At the HSE06 with spin-orbit coupling level, antiferroelectric PbZrO3 shows a HSE06 band-gap energy (SOC included) of 3.57 eV, a VBM spin splitting (HSE06) of 0.000 meV, a linear spin-splitting coefficient at the valence band maximum (HSE06) of 0.00 eV Å, a HSE06 Rashba fraction of the VBM spin texture of 0.00 %, a HSE06 spin-splitting energy ΔE at the CBM of 0.000 meV and a HSE06 k-linear spin-splitting coefficient at the CBM of 0.00 eV Å.
At the HSE06 with spin-orbit coupling level, Pb2ZrTiO6 (I4mm) shows a HSE06 band-gap energy (SOC included) of 3.10 eV, a VBM spin splitting (HSE06) of 13 meV, a linear spin-splitting coefficient at the valence band maximum (HSE06) of 0.42 eV Å, a HSE06 Rashba fraction of the VBM spin texture of 84 %, a fraction of the valence-band-edge spin texture along a single axis (HSE06) of 87 % and an overall uniaxial spin fraction at the valence band maximum in HSE06 of 50 %.
At the HSE06 with spin-orbit coupling level, InF (Pbcm) shows a HSE06 band-gap energy (SOC included) of 0.92 eV, a VBM spin splitting (HSE06) of 0.000 meV, a linear spin-splitting coefficient at the valence band maximum (HSE06) of 0.00 eV Å, a HSE06 Rashba fraction of the VBM spin texture of 0.00 %, a HSE06 spin-splitting energy ΔE at the CBM of 0.000 meV and a HSE06 k-linear spin-splitting coefficient at the CBM of 0.00 eV Å.
According to HSE06 with spin-orbit coupling, BiIn2GaS6 (P2_1/m) has a HSE06 band-gap energy (SOC included) of 2.34 eV, a VBM spin splitting (HSE06) of 0.000 meV, a linear spin-splitting coefficient at the valence band maximum (HSE06) of 0.00 eV Å, a HSE06 Rashba fraction of the VBM spin texture of 0.00 %, a HSE06 spin-splitting energy ΔE at the CBM of 0.000 meV and a HSE06 k-linear spin-splitting coefficient at the CBM of 0.00 eV Å.
At the HSE06 with spin-orbit coupling level, CaPb7Zr4Ti4O24 (Fmm2) shows a HSE06 band-gap energy (SOC included) of 3.30 eV, a VBM spin splitting (HSE06) of 9 meV, a linear spin-splitting coefficient at the valence band maximum (HSE06) of 0.29 eV Å, a HSE06 Rashba fraction of the VBM spin texture of 100 %, a fraction of the valence-band-edge spin texture along a single axis (HSE06) of 50 % and an overall uniaxial spin fraction at the valence band maximum in HSE06 of 50 %.
According to HSE06 with spin-orbit coupling, Hg2CdTeSe2 (Cmc21) has a HSE06 band-gap energy (SOC included) of 0.28 eV, a Δ_SO (HSE06+SOC) of 0.550 eV, a VBM spin splitting (HSE06) of 0.000 meV, a linear spin-splitting coefficient at the valence band maximum (HSE06) of 0.29 eV Å, a HSE06 Rashba fraction of the VBM spin texture of 99 % and a fraction of the valence-band-edge spin texture along a single axis (HSE06) of 61 %.
At the HSE06 with spin-orbit coupling level, 2H-SiC shows a HSE06 band-gap energy (SOC included) of 3.16 eV, a VBM spin splitting (HSE06) of 0.000 meV, a linear spin-splitting coefficient at the valence band maximum (HSE06) of 0.00 eV Å, a HSE06 Rashba fraction of the VBM spin texture of 0.00 %, a HSE06 spin-splitting energy ΔE at the CBM of 0.000 meV and a valley splitting energy at the top of the valence band with the HSE06 hybrid functional of 0.000 meV. As measured, it has a band gap of 3.2 eV (2H).
According to HSE06 with spin-orbit coupling, CuHg2BSe4 (I-4) has a HSE06 band-gap energy (SOC included) of 0.62 eV, a Δ_SO (HSE06+SOC) of 0.294 eV, a VBM spin splitting (HSE06) of 0.000 meV, a linear spin-splitting coefficient at the valence band maximum (HSE06) of 0.05 eV Å, a HSE06 Rashba fraction of the VBM spin texture of 0.00 % and a HSE06 spin-splitting energy ΔE at the CBM of 0.000 meV.